## AuNiY (P2_1/c), Ag on the Au site, 1 in 8
PET-OMAD-S (machine-learned potential) results
substitution energy E_sub: 0.79 eV

## L12 Fe3Pt (Pm-3m), Ge substituting for Fe, 1 in 24
r2SCAN results
remark: doubtful: the cells may differ in a second way, such as a distortion that only some of them made, so their differences needn't come from the stated change
substitution energy E_sub: -0.42 eV

## wurtz-stannite ZnAg2SiS4, Ge on the Si site, 1 in 4
PET-OMat-S (machine-learned potential) results
substitution energy E_sub: 0.91 eV

## Cu2SnCl6 (R3), I substituting for Cl (site 2 of 2), 1 in 24
SevenNet-l3i5+D3(BJ) (machine-learned potential) results
substitution energy E_sub: 0.53 eV

## tetragonal strontium titanate, As on the O site (6-fold site), 1 in 24
PBEsol results
substitution energy E_sub: 8.67 eV

## Sn2ZnPt9 (P4/mmm), Pb on the Sn site, 1 in 8
optB88-vdW results
remark: doubtful: it includes the strain energy of another functional's geometry
substitution energy E_sub: 1.00 eV

## YSc2Al (P4mm), In substituting for Al, 1 in 8
HSE06 results
substitution energy E_sub: -0.10 eV

## Pd7InSb2As2 (C2/m), Ga substituting for As, 1 in 8
PBEsol results
substitution energy E_sub: 0.54 eV

## AlZn2Ca5 (Fmmm), Sn on the Zn site, 1 in 8
HSE06 results
remark: doubtful
substitution energy E_sub: -1.01 eV

## VMgO3 (Cmcm), S on the O site (2-fold site), 1 in 24
PBEsol results
substitution energy E_sub: 3.47 eV

## IrCuAl2 (Cmme), Pb substituting for Ir, 1 in 8
r2SCAN results
remark: doubtful: two programs disagree under PBEsol
substitution energy E_sub: 7.05 eV

## PdAu3In (C2/c), Al substituting for In, 1 in 6
r2SCAN results
substitution energy E_sub: -0.27 eV

## Cu2Ti3O (P4_132), Mn on the Cu site, 1 in 8
AM05 results
remark: doubtful: it includes the strain energy of another functional's geometry
substitution energy E_sub: 0.47 eV

## Heusler AlNi2V, Co on the Ni site, 1 in 16
PBEsol results
substitution energy E_sub: 0.04 eV

## Sc5SiS4 (I4/m), Ga on the Si site, 1 in 4
r²SCAN+rVV10 results
substitution energy E_sub: 0.50 eV

## chalcopyrite silver aluminum selenide (I-42d), In on the Al site, 1 in 10
HSE06 results
remark: doubtful: it includes the strain energy of another functional's geometry
substitution energy E_sub: 0.94 eV

## Ti2Hf2CN3 (P4/mmm), Si on the C site, 1 in 4
PET-OMAD-S (machine-learned potential) results
substitution energy E_sub: 3.15 eV

## Al4Mo (Cm), Ge on the Al site (site 1 of 7), 1 in 24
SevenNet-l3i5 (machine-learned potential) results
substitution energy E_sub: 0.20 eV

## β-Y2Si2O7 (C2/m), Hf substituting for Y, 1 in 6
LDA results
remark: doubtful: it includes the strain energy of another functional's geometry
substitution energy E_sub: 2.68 eV

## BeAg2SiS4 (I-4), In substituting for Si, 1 in 5
PBEsol results
substitution energy E_sub: 1.40 eV

## rhombohedral barium bismuthate, Ta on the Ba site, 1 in 8
r²SCAN+SOC results
substitution energy E_sub: -1.27 eV

## Zn4Mg4S5Te3 (P3m1), As on the Te site (site 3 of 3), 1 in 9
r2SCAN results
substitution energy E_sub: 1.15 eV

## silver zinc phosphate (I-4), Si on the P site, 1 in 5
vdW-DF-C09 results
remark: doubtful: it includes the strain energy of another functional's geometry
substitution energy E_sub: 0.02 eV

## Ir3MoZr4 (I4/mmm), Ru on the Ir site (site 2 of 2), 1 in 12
AM05 results
remark: doubtful: it includes the strain energy of another functional's geometry
substitution energy E_sub: 0.44 eV